Simulation summary

monoclinic GaAlO3 (space group C2/m), at 300 K by r2SCAN meta-GGA -> cubic-to-harmonic force ratio in percent at classical thermal displacements 13, percentage contribution of four-phonon processes to the scattering of heat-carrying phonons 3, off-diagonal contribution to lattice thermal conductivity in percent 1